compound	case	theory	remark	relaxation volume (charge +1, Fermi level at the valence band top) [Å³]	relaxation volume (charge +1, Fermi level at the conduction band bottom) [Å³]	slope of the formation energy with tensile biaxial strain in the (001) plane (charge +1, Fermi level at the valence band top) [meV/%]	slope of the formation energy with tensile strain under uniaxial stress along [100] (charge +1, Fermi level at the valence band top, minimum over orientations) [meV/%]	slope of the formation energy with tensile strain under uniaxial stress along [100] (charge +1, Fermi level at the valence band top, maximum over orientations) [meV/%]
α-aluminum oxide	chlorine at the oxygen position (Cl(O)), in its lowest form at each charge	HSE06 hybrid DFT	not checked against measurements	11.5	19.7	-197	-86	-61